According to rev-vdW-DF2//r²SCAN+rVV10, the reaction O-H* + HfCl4 → O-HfCl3* + HCl at a full inhibitor layer of dichlorodimethylsilane (bound by SiMe2Cl2 + H* → SiC2H6Cl* + HCl; 2.8 per nm²) on amorphous SiO2 surface with an OH density of 4.1 nm⁻² (1.45 nm² cell) (remark: not checked against measurements; one patch of a glass that a learned potential made; the slab has a lower form) has a transition-state level, with the zero of energy at the separated reactants of 0.36 eV, an energy barrier with respect to the adsorbed state of 0.74 eV, a shift of the transition-state energy by the inhibitor, inhibited less uninhibited surface, each at its best site of 0.83 eV, a reaction energy with the products still adsorbed, referenced to the separated reactants of 0.01 eV and a reaction energy between isolated reactants and isolated products of 0.40 eV.